{"compound": "LaIrSi", "space_group": "P213", "method": "DFT-r2SCAN", "decomposition energy ΔEd (compound minus competing phases) [meV per atom]": -68, "N(EF) [per eV per atom]": 0.30}
{"compound": "Sc2TiSi", "space_group": "P42/n", "method": "DFT-r2SCAN", "decomposition energy ΔEd (compound minus competing phases) [meV per atom]": 67, "cohesive energy of the solid [eV per atom]": 4.84, "N(EF) [per eV per atom]": 0.85}
{"compound": "SnMo₃SiN₅", "space_group": "P3̄", "method": "r²SCAN+rVV10", "decomposition energy ΔEd (compound minus competing phases) [meV per atom]": 39, "cohesive energy of the solid [eV per atom]": 5.76, "N(EF) [per eV per atom]": 0.09}
{"compound": "Zr7C2", "space_group": "P63/mmc", "method": "DFT-r2SCAN", "decomposition energy ΔEd (compound minus competing phases) [meV per atom]": 41, "cohesive energy of the solid [eV per atom]": 6.57, "N(EF) [per eV per atom]": 0.54}
{"compound": "La₆Gd₂O₁₁", "space_group": "P6₃mc", "method": "DFT-r2SCAN", "decomposition energy ΔEd (compound minus competing phases) [meV per atom]": 30}
{"compound": "MnS", "space_group": "Ibam", "method": "DFT-r2SCAN", "decomposition energy ΔEd (compound minus competing phases) [meV per atom]": 110}
{"compound": "Mg3Mn2O5", "space_group": "R-3m", "method": "r²SCAN+U", "decomposition energy ΔEd (compound minus competing phases) [meV per atom]": 16}
{"compound": "InReS₃", "space_group": "P1̄", "method": "r²SCAN+rVV10", "decomposition energy ΔEd (compound minus competing phases) [meV per atom]": 22}
{"compound": "HfTaMoSe₆", "space_group": "C2", "method": "r²SCAN+rVV10", "decomposition energy ΔEd (compound minus competing phases) [meV per atom]": 27}
{"compound": "KBa₃Sr₄Ta₂V₆O₂₄", "space_group": "R3̄m", "method": "DFT-r2SCAN", "decomposition energy ΔEd (compound minus competing phases) [meV per atom]": 53}
{"compound": "In₃Al₂N₅", "space_group": "Pna2₁", "method": "DFT-r2SCAN", "decomposition energy ΔEd (compound minus competing phases) [meV per atom]": 16}
{"compound": "P₃N₅", "space_group": "P2₁/c", "method": "DFT-r2SCAN", "decomposition energy ΔEd (compound minus competing phases) [meV per atom]": 24}
{"compound": "Na₂Ti₂NbTe₅", "space_group": "Pmm2", "method": "DFT-r2SCAN", "decomposition energy ΔEd (compound minus competing phases) [meV per atom]": 48, "N(EF) [per eV per atom]": 0.21}
{"compound": "HgMnS₂", "space_group": "R3m", "method": "DFT-r2SCAN", "decomposition energy ΔEd (compound minus competing phases) [meV per atom]": 36}
{"compound": "Sr2ZnI6", "space_group": "P21/c", "method": "DFT-r2SCAN", "decomposition energy ΔEd (compound minus competing phases) [meV per atom]": 3}
{"compound": "NdRu₂O₅", "space_group": "Pnma", "method": "DFT-r2SCAN", "decomposition energy ΔEd (compound minus competing phases) [meV per atom]": 44, "N(EF) [per eV per atom]": 0.46}
{"compound": "Co4Pd6Pt4Be", "space_group": "I4/mmm", "method": "DFT-PBEsol", "decomposition energy ΔEd (compound minus competing phases) [meV per atom]": 35, "N(EF) [per eV per atom]": 0.97}
{"compound": "Fe11V8O30", "space_group": "P-1", "method": "r²SCAN+U", "decomposition energy ΔEd (compound minus competing phases) [meV per atom]": 37}
{"compound": "Cr2V2O2(BO4)(PO4)", "space_group": "C2", "method": "DFT-r2SCAN", "decomposition energy ΔEd (compound minus competing phases) [meV per atom]": 38}
{"compound": "Ruddlesden-Popper Sr3Mo2O7", "space_group": "I4/mmm", "method": "r²SCAN+rVV10", "decomposition energy ΔEd (compound minus competing phases) [meV per atom]": 0, "N(EF) [per eV per atom]": 0.34}
{"compound": "IrPtSnSiSb", "space_group": "P2₁", "method": "r²SCAN+rVV10", "decomposition energy ΔEd (compound minus competing phases) [meV per atom]": 83, "cohesive energy of the solid [eV per atom]": 5.46, "N(EF) [per eV per atom]": 0.30}
{"compound": "LaTi₄Pd₂", "space_group": "P4/nmm", "method": "DFT-r2SCAN", "decomposition energy ΔEd (compound minus competing phases) [meV per atom]": 150, "cohesive energy of the solid [eV per atom]": 4.70, "N(EF) [per eV per atom]": 0.98}
{"compound": "V₂SiSe₅", "space_group": "P1̄", "method": "r²SCAN+rVV10", "decomposition energy ΔEd (compound minus competing phases) [meV per atom]": 44, "cohesive energy of the solid [eV per atom]": 4.30, "N(EF) [per eV per atom]": 0.21}
{"compound": "Ni5SiB2", "space_group": "I4/mcm", "method": "DFT-r2SCAN", "decomposition energy ΔEd (compound minus competing phases) [meV per atom]": 31, "N(EF) [per eV per atom]": 0.45}